DFT results

formula	space group	functional	calculated bandgap energy [eV]
La31SnO32Se8S16	Pmm2	DFT-HSE06	1.37
(As4SeS2)(As4S3)2	Cm, monoclinic	DFT-HSE06	2.50
LiAl7V5S16	P1, triclinic	DFT-HSE06	2.66
Y3CuSiS7	P63, hexagonal	DFT-HSE06	2.73